DFT results

Y3Rh2Au3, (10-10) slab, thickness t ≈ 12 Å (ordered-cell indices), Ru substitution at the outermost Rh sites by HISS -> electronic DOS in a window of about ±0.2 eV centered on the Fermi energy 0.357 states/eV per atom
Ti3Mo2Zn, (101) film, about 9 Å thick ({310} on the underlying cubic axes) by HSE06 -> electronic DOS in a window of about ±0.2 eV centered on the Fermi energy 0.725 states/eV per atom
Fe4Al3 (I4/mmm, No. 139) by rev-vdW-DF2 -> electronic DOS in a window of about ±0.2 eV centered on the Fermi energy 0.649 states/eV per atom, near-EF spin polarization -17.18 %, maximum atom-resolved spin moment 2.238 μB
(001)-oriented CaCu2In surface (Pmma, No. 51), 21.5-Å-thick slab by r2SCAN -> electronic DOS in a window of about ±0.2 eV centered on the Fermi energy 0.481 states/eV per atom